Computed values

DFT (r2SCAN) predicts that InAl4Sb5 (R3m) (remark: doubtful) has a lattice thermal conductivity along the c axis at 300 K of 12.32 W/(m K).
optB88-vdW predicts that AsLiSr (P-6m2, no. 187) has a lowest optical phonon at the zone centre (negative if imaginary) of 95.68 cm⁻¹.
hybrid DFT (HSE06) gives Be2SSe (P-4m2, no. 115) (+2% equibiaxial strain in (100)) a calculated smallest direct gap of 3.624 eV.
DFT (PBEsol) gives Nb3Ta2 (Fmmm, no. 69) an energy of formation of 0.0 eV per atom.
DFT (r2SCAN) gives potassium azide (R-3m, no. 166) a density of 1.662 g/cm³, a mean distance to the nearest neighbour of 1.597 Å, a lattice constant a of 4.152 Å, a lattice constant c of 16.28 Å and a mean distance from the K site to its 6 nearest neighbours of 2.845 Å. Experimentally, KN3 (body-centred tetragonal, I4/mcm) has a density of 2.04 g/cm³.
SevenNet-0 (machine-learned potential) gives KLaZr2O6 (P4/mmm) an energy of formation of -3.2 eV per atom.
WC gives Hf3TiGe2 (Fmm2) a density of states within about 0.2 eV of the Fermi level of 0.434 states/eV per atom.
DFT (r2SCAN) predicts that Ag2CrS4Ti (P2/m, no. 10) (at the lattice parameters of Na2TiCrS4) (remark: without LO-TO splitting) has a top optical phonon of 308 cm⁻¹.
r2SCAN+D4 predicts that FH5K2MgZn (I4mm, no. 107) has a volume of 12 Å³ per atom.
hybrid DFT (HSE06) gives post-perovskite CaO3Pt a calculated band gap of 3.0 eV.
HLE16 gives BaO3Pb2 (Imma, no. 74) a mean electron mass of 1.12 electron masses.
PET-OMAD-S+D3(BJ) (machine-learned potential) predicts that CaCdAg4S4 (C2/m) has a bulk modulus of 81 GPa.
DFT (PBEsol) predicts that In2NTe (P4/mmm, no. 123) (remark: doubtful: the cell and its end members may not have kept one structure) has an energy of mixing from InTe and InN in the Fm-3m structure of 780.8 meV/atom.
PET-OMAD-S (machine-learned potential) gives HfLiTi (P4/nmm, no. 129) (remark: without LO-TO splitting) a top optical phonon of 353 cm⁻¹.
PET-OMat-S (machine-learned potential) gives CsCuS (Cmcm) a lowest optical phonon at the zone centre (negative if imaginary) of 37.32 cm⁻¹.
DFT (r2SCAN) gives As5Ga6Sb (P3m1, no. 156) an energy of formation of -0.4 eV per atom.